First-principles data

With HSE06 on r²SCAN geometries, we obtain for an O atom (bonded to 1 In and 2 Ga; 2.88 Å from the defect) at interstitial H (charge -1; as H on metal; nearest metals Ga at 1.9 Å, In at 1.9 Å, Ga at 3.2 Å, Ga at 3.2 Å and Ga at 3.4 Å) in amorphous InGaZnO4 (remark: such values missed their lab check; a learned potential made the glass; usually not the lowest form at this charge; includes a lasting rearrangement of the glass) a quadrupole coupling C_Q of ¹⁷O of 6.14 MHz.
With rev-vdW-DF2//r²SCAN+rVV10, we obtain for initially bare ZrO₂(-111) (monoclinic phase), 0.8 O/nm² exchanged, 2 F in for every O out (cell area 1.33 nm²) a shift of the vacuum level from the unmodified surface (against the potential deep in the slab) of 0.07 eV.
Calculations on the aqueous SiH₃-H + H2O reaction (Si-H cleavage) (+3 explicit H2O, pure H2O, direct, no adduct) with PBE0-D3(BJ)/SMD//B3LYP-D4 (remark: this method missed its lab check; the change with temperature is unreliable) yield a log10 of the Eyring rate per bond in s⁻¹ (80 °C, in pure water) of -5.8 and a log10 of the Eyring rate per bond in s⁻¹ (160 °C, in pure water) of -3.7.
With HSE06 hybrid DFT, we obtain for a Zr_Al center in sapphire (alumina) (charge -1, spin 1, about C3 symmetry, nucleus: Al with 6 O at 1.81 to 1.99 Å, 3.63 Å from the atom with the most spin, mean of 3 alike) (remark: the isotropic part lacks core polarization) a principal ²⁷Al hyperfine value (smallest in size) of 10.7 MHz, a principal ²⁷Al hyperfine value (middle in size) of 10.8 MHz and a principal ²⁷Al hyperfine value (largest in size) of 12.5 MHz.
With optB88-vdW//rev-vdW-DF2, we obtain for an adlayer of SiCl on Si-terminated NbSi2(10-12) (1.53 nm² cell) (remark: not checked against measurements; the surface itself rearranges; at best metastable in rev-vdW-DF2) a mean formation energy per adsorbate (11.1 per nm², against SiH4(g), HCl(g) and H2(g)) of -0.87 eV.
Calculations on an Y_Si center in alpha-quartz silica (M_tot = 2 μ_B at q = +1, M_tot = 1 μ_B at q = 0) with HISS (remark: it has rearranged away from the named sites; the same atoms are lower as another defect) yield a mass-weighted displacement ΔQ between the charge states (+1/0) of 5.52 amu^½ Å and a largest displacement of an atom between the charge states (+1/0) of 0.43 Å.
With optB88-vdW//rev-vdW-DF2, we obtain for Rh(cyclo[CH2CH2CHCHCH2CHCHCH])Cp adsorbed on Rh(211) (remark: the same calculation in rev-vdW-DF2 missed its lab check; some starts fell apart, so it may be short-lived) a formation energy (against Rh(s), CH4(g) and H2(g)) of 10.18 eV.
Calculations on the reaction TiCp(NH)Cl3* → TiCpCl3* + NH* on N/Ti-terminated TiN(100) with rev-vdW-DF2 (remark: this method puts whole depositions too far uphill) yield a reaction energy (each species adsorbed separately) of 1.73 eV.
With transition-state theory on HSE06-D3(BJ)//r²SCAN+rVV10, we obtain for the etch step (*Si)SiCl3 → *SiCl + SiCl2(g) (SiCl2 leaving; once the site has reacted with 2 Cl2; Ge in place of one of the site's Si neighbours) on Si(100) 2×1 with both atoms of every dimer bearing one Cl (cell area 1.18 nm²) (remark: r2SCAN+rVV10 missed its lab check on barriers; includes the strain of a crowded layer) a log10 of the rate constant of crossing the barrier in s⁻¹ (25 °C) of -2.3, a log10 of the rate constant of crossing the barrier in s⁻¹ (250 °C) of 4.3 and a log10 of the rate constant of crossing the barrier in s⁻¹ (600 °C) of 7.8.
With r²SCAN-D4/SMD//B3LYP-D4 with no outer waters, we obtain for the aqueous-phase conversion of [Ru(H₂O)₆]³⁺ to [Ru(C₃H₆NO₂)(H₂O)₄]²⁺ by uptake of C₃H₆NO₂⁻ and loss of 2 H₂O (ligand, in any protonation state: β-alaninate) (remark: the same calculation in ωB97M-V/SMD missed its lab check; the method's mean absolute error on like measurements is 8.8 log units) a log10 of the binding constant at 25 °C of 31.2.
With PBEsol on r²SCAN geometries, we obtain for Mo_Ni substitutional defect in amorphous Ni₅₅W₄₅ (average over sites) (remark: not checked against measurements; a learned potential made the glass) a substitution energy (against bulk Mo and bulk Ni) of 0.61 eV.
Calculations on an O atom (bonded to 1 In, 1 Ga and 2 Zn; 3.21 Å from the defect) at interstitial H (charge +1; as a hydroxyl; nearest metals Zn at 2.4 Å, In at 2.4 Å, Zn at 2.5 Å, Zn at 2.7 Å and Zn at 2.7 Å) in amorphous mixed oxide of indium, gallium and zinc in the atomic proportions 1:3:2 with r2SCAN meta-GGA (remark: such values missed their lab check; a learned potential made the glass) yield a quadrupole coupling C_Q of ¹⁷O of -2.82 MHz and a field-gradient asymmetry η of 0.58.
With PBEsol on r²SCAN geometries, we obtain for slip by 1/2[1-10] on (111) in TaC (space group Fm-3m) (remark: not checked against measurements) a unstable stacking fault energy (also relaxed sideways) of 1705 mJ/m².
With r²SCAN + a Boltzmann size-effect model, we obtain for fluorite-type PtGa2 (space group Fm-3m) (averaged over orientations, single crystal with fully diffuse surfaces) (remark: not checked against measurements; its bulk resistivity comes from a calculation that missed its lab check) a thin-film resistivity at 295 K (5 nm thick) of 18.5 μΩ cm, a thin-film resistivity at 295 K (10 nm thick) of 14.6 μΩ cm, a thin-film resistivity at 295 K (20 nm thick) of 12.6 μΩ cm and a thin-film resistivity at 295 K (50 nm thick) of 11.4 μΩ cm.
Calculations on the gas-phase dissociative electron attachment e⁻ + Hf(CH2SiMe3)Cl3 → HfCl3⁻ + CH2SiMe3 with ωB97M-V//ωB97X-D3(BJ) (remark: not checked against measurements) yield a thermochemical threshold energy at 0 K of 2.25 eV.
With r²SCAN on HSE06 geometries, we obtain for Fe on Hf's site in monoclinic HfO2 (space group P21/c) (charge 0, spin 2, about C1 symmetry, nucleus: Hf with 7 O at 2.04 to 2.23 Å, 3.13 Å from the atom with the most spin) (remark: hardly checked against measurements for such a metal; the ground state is unsure; the isotropic part lacks core polarization) an isotropic ¹⁷⁷Hf hyperfine coupling a of 4.77 MHz and an axial ¹⁷⁷Hf hyperfine coupling b (A∥ = a + 2b) of 0.51 MHz.